Crystal	Symmetry	Case	Functional	Remark	Result
dissociative ionization of gaseous GeBrI3 into GeBrI2 + I⁺ + 2 e⁻ by electron impact	-	-	B2GP-PLYP-D3(BJ)//ωB97X-D3(BJ)	not checked against measurements	minimum energy thermochemically required for the reaction at 0 K 12.64 eV
amorphous Al2O3 with 7.2 OH per nm²	-	MoF6 adsorbed on a full inhibitor layer of butylphosphonic acid (bound by BuPO3H2 + OH* → PC4H10O3* + H2O; 5.4 per nm²), 1.11 nm² cell, gas at 10 Pa	transition-state theory on HSE06-D3(BJ)//r²SCAN+rVV10	not checked against measurements; one patch of a glass that a learned potential made; the reference layer relaxed to a lower form; the slab has a lower form; with estimated vibrations	log₁₀ of the equilibrium fractional surface coverage of the undissociated molecule at 400 °C, reactions excluded -9.5
Mo5Si3	I4/mcm	Si-on-Mo antisite (Si_Mo), Mo(16k)	RPBE + dilute-defect thermodynamics	not checked against measurements	low-T effective defect formation energy, E_f^eff, for the on-stoichiometry crystal 2.21 eV
TaSi2	P6222	randomly distributed Si_Ta substitutional defects, c = 5.8/100 per lattice site, or 17% relative to Ta sites only	GGA-PBEsol	many defects may have changed form on relaxing	minimum Ta–Ta nearest-neighbor distance 3.13 Å; shortest Ta–Si distance 2.55 Å; minimum Si–Si nearest-neighbor distance 2.28 Å
pristine NiAl (110) facet	-	surface Al atom (bonded to 6 Ni and 2 Al, and to O of the adsorbate; 0.2 Å above the adsorbate-free surface's top heavy atom) beside intact adsorbed Si(OEt)4, θ = 1.08 nm⁻²	r²SCAN ΔSCF on r²SCAN+rVV10 geometries	its lab check passed, but had no case like this; partly dissociated, with a bond stretched by over 18%; its calibration, in a metal, may not carry over	Al 2p3/2 core-level binding energy (CLBE, Fermi-level reference, aligned to one measured peak) 72.88 eV
isolated system of one neutral phosphorus atom and one neutral krypton atom	-	lowest state found, head-on (180° c.m. scattering), c.m. energies	scalar-relativistic CCSD(T)	not checked against measurements	closest-approach distance at 1000 eV 0.518 Å; closest-approach distance at 3000 eV 0.3397 Å
InP(110) slab, initially bare, with H surface coverage of 5.4 atoms per square nanometre	-	1.47 nm² surface cell	r²SCAN+rVV10	this method missed its lab check on level shifts	vacuum-referenced VBM of the slab's upper half -5.07 eV; LUMO energy of the top half of the slab with respect to the vacuum level -3.53 eV
In-Zn-O in the amorphous phase (In:Zn at. ratio 1:3)	-	O atom (neighbours Zn at 2.02 Å (which has 4 O), Zn at 2.04 Å (4 O), In at 2.13 Å (5 O), In at 2.57 Å (6 O), In at 2.62 Å (5 O); 1.77 Å from the defect) at an O vacancy (charge +2; the missing O was bonded to 3 In and 1 Zn; nearest metals In at 2.0 Å, In at 2.2 Å, In at 2.6 Å, Zn at 2.8 Å and Zn at 2.9 Å)	r²SCAN ΔSCF	not checked against measurements; a learned potential made the glass; includes a lasting rearrangement of the glass; without the cell's charged background, about 0.2 eV higher per unit of positive charge	O 1s core-level binding energy shift relative to the O average in the defect-free film -0.06 eV
InGaZnO4 in a low-density amorphous state at 5.24 g/cm³	-	Ga atom (bonded to 5 O at 1.83 to 2.15 Å), pristine, quenched model 7	r²SCAN	such values missed their lab check; a learned potential made the glass	⁷¹Ga QCC (C_Q) -12.9 MHz; asymmetry parameter of the nuclear quadrupole interaction 0.79
the reaction CH3F* → CH3* + F* on Si-terminated Mo3Si(110)	-	-	harmonic transition-state theory on RPBE//rev-vdW-DF2	a structure isn't fully relaxed; the reactant is unbound in this method, so this means little	log10 k_fwd (s⁻¹) at 200 °C 4.8; log10 k_fwd (s⁻¹) at 300 °C 6.3; log10 k_fwd (s⁻¹) at 400 °C 7.3
methylated amorphous SiO2 (a model of SiOCH), with 2.8 Si-CH3 and 1.4 OH per nm²	-	tricarbonyl(trimethylenemethane)ruthenium adsorbed on a full inhibitor layer of (dimethylamino)dimethyl(octyl)silane (bound by SiMe2(nOct)(NMe2) + H* → SiC10H23* + C2H7N; 0.7 per nm²), 1.45 nm² cell	transition-state theory on r²SCAN+rVV10	not checked against measurements; one patch of a glass that a learned potential made; the slab may have a lower form; with estimated vibrations	base-10 logarithm of the rate constant for desorption of the intact molecule in s⁻¹ at 150 °C 12.6
the reaction AlH(CH3)2Br* → AlH(CH3)Br* + CH3* on Al-terminated Al3Ta(110)	-	-	rev-vdW-DF2	the barrier may be too low, as DFT didn't follow the whole path	dTS(Al-C), breaking bond 2.61 Å; ν‡ (magnitude of the imaginary frequency, fixed slab) 54 cm-1; Bader charge on the adsorbate in the transition state (net) -1.35 e; zero-point vibrational energy correction to the forward reaction barrier -0.02 eV
freestanding (011)-oriented ZrO2 thin film 8 cation layers thick, cut from the ferroelectric orthorhombic Pca2_1 phase	-	c as the polar axis, 3 O removed from each side per 38 Å² cell, 2 F added for every O removed	r²SCAN+rVV10	not checked against measurements; the k-mesh can miss a band edge	electron affinity E_vac − EC (bulk EC, surface with positive bound polarization charge) 3.79 eV; electron affinity from the bulk CBM at the negative polar surface 5.52 eV
F on O's site in amorphous In-Zn oxide (In:Zn = 1:1)	-	at an O site originally bonded to Zn at 1.96 Å, In at 2.02 Å, In at 2.14 Å	r²SCAN	a learned potential made the glass; not checked against measurements; one site in one model; in a larger cell the conduction band may take its electrons	(+1/−1) thermodynamic transition level below the conduction band edge -1.14 eV
trivalent Si center back-bonded to two Si atoms and one O atom near the interface of Si(001)/SiO2/HfO2	-	0.6 Å into the Si from interface 1, the upper (001) face of Si against SiO2, total charge 0, reaction: Si• + H2O → Si-OH + H	HISS	one path at one site in one model; the molecule starts bonded to another atom; the released atom ends up bonded, not free; an end point may not be fully relaxed; not checked against measurements	activation barrier in the forward direction 2.30 eV
the aqueous cleavage of the W-O bond of WO2(OH)-OWO2OH (a cluster model of WO3) by acetic acid	-	3 further explicit waters, etchant at 1 mol/L, a path on which the metal first binds the new group	PBE0-D3(BJ)/SMD//B3LYP-D4	this method missed its lab check; the change with temperature is unreliable; rough, as its top isn't a saddle; the metal has fewer neighbors than in many solids, so may react far more easily than its film; the metal may hold too few waters; ωB97M-V's barriers on metals are below measured ones; forms with a further bridge, which can be much lower, were left out	log10 of the pseudo-first-order Eyring rate constant per bond in s⁻¹ at 80 °C and 1 mol/L etchant 5.2